Simulation summary

compound; system; functional; remark; result
gaseous SOCl⁺; cation of: chlorooxosulfur; ωB97M-V//ωB97X-D3(BJ); -; lowest-energy spin multiplicity 1
bare molybdenum(110); "reaction Mo(PhEt)2 → Mo(PhEt)* + PhEt* (Mo(PhEt)2 = bis(ethylbenzene)molybdenum) at a full inhibitor layer of 3-hexyne (bound by hexyne → C6H9* + ½ H2; 3.3 per nm²), 1.54 nm² cell, gas at 10 Pa"; transition-state theory on rev-vdW-DF2//r²SCAN+rVV10; "not checked against measurements; a structure isn't fully relaxed; a surface atom is drawn up, over an unknown barrier; from a constrained structure, not a true saddle; its electronic state is in doubt; the final products' energy is unknown; the inhibitors move aside, over an unknown barrier; with estimated vibrations"; "log₁₀ of the net reaction rate per surface site (s⁻¹) at 150 °C, side reactions ignored -96.2; log₁₀ of the net reaction rate per surface site (s⁻¹) at 250 °C, side reactions ignored -78.0; log₁₀ of the net reaction rate per surface site (s⁻¹) at 350 °C, side reactions ignored -65.6"
interstitial F in amorphous In-Ga-Zn-O with an In:Ga:Zn atomic ratio of 1:4:1; mean over sites, Fermi level at the conduction band minimum, against ½F2; HSE06 (relaxed in HSE06); "a learned potential made the glass; not checked against measurements"; formation energy in charge state -1 -3.42 eV
the reaction Mo(NH)(PF3)2* → Mo(PF3)2* + NH* on Mo/N-terminated β-Mo2N(001); -; optB88-vdW//rev-vdW-DF2; this method puts whole depositions too far uphill; surface reaction energy ΔE, each adsorbate in its own cell -0.07 eV